Simulation summary

a near-interface V_O–F defect in the o-Hf0.5Zr0.5O2(100)/a-SiO2 stack (orthorhombic Hf0.5Zr0.5O2 side, distance to interface 2 = 0.3 Å) was studied in HSE06 hybrid DFT (remark: one site in one model; the defect moves or rebonds away from this site; includes a wider rearrangement of the stack; not checked against measurements), where its binding energy (positive if bound) relative to interstitial F 5.9 Å into the amorphous SiO2 (Fermi level at the VBM of orthorhombic Hf0.5Zr0.5O2) equals 2.27 eV, its binding energy (positive if bound) relative to interstitial F 5.9 Å into the amorphous SiO2 (Fermi level at mid-gap of orthorhombic Hf0.5Zr0.5O2) equals 2.27 eV and its binding energy (positive if bound) relative to interstitial F 5.9 Å into the amorphous SiO2 (Fermi level at the CBM of orthorhombic Hf0.5Zr0.5O2) equals -1.79 eV.